Computed values

* cubic ZrB12(110) on cubic InAs(110): r2SCAN+rVV10 (remark: this method failed a lab check: work of separation) ideal work of separation 1.59 J m⁻²
* Sr(001) on MoC(10−11): r2SCAN+rVV10 ideal work of separation 1.70 J m⁻², metal–substrate work of adhesion Wa (not exceeding 2σ_metal) 0.84 J m⁻², equilibrium wetting angle θeq 0 deg, interface distance d_int 2.44 Å
* I4/mcm BaTe2(112) on P-4m2 HgCdTe2(001) [zincblende (100)]: r2SCAN+rVV10 ideal work of separation 0.45 J m⁻², closest atomic contact across the interface 2.86 Å, interface dipole potential step ΔV -0.58 eV
* triclinic Fe3Al2Si3(001) on rhombohedral CaGa2As2(11-20): r2SCAN+rVV10 ideal work of separation 2.13 J m⁻², closest atomic contact across the interface 2.35 Å, interface dipole potential step ΔV 0.70 eV
* F-43m CdS(110) on Pm-3m Sr3BiN(110): r2SCAN+rVV10 ideal work of separation 1.29 J m⁻², closest atomic contact across the interface 2.14 Å, interface dipole potential step ΔV 2.75 eV
* Fm-3m MgO(100) on F-43m AlSb(110): r2SCAN+rVV10 ideal work of separation 0.44 J m⁻², closest atomic contact across the interface 1.82 Å, interface dipole potential step ΔV -2.10 eV
* P63mc InN(11-20) on Pm-3m SrZrO3(100): r2SCAN+rVV10 ideal work of separation 2.53 J m⁻², closest atomic contact across the interface 2.15 Å, interface dipole potential step ΔV 1.21 eV
* trigonal Te(10-10) on orthorhombic Sc2Se3(111): r2SCAN+rVV10 ideal work of separation 0.28 J m⁻², closest atomic contact across the interface 3.08 Å, interface dipole potential step ΔV -0.67 eV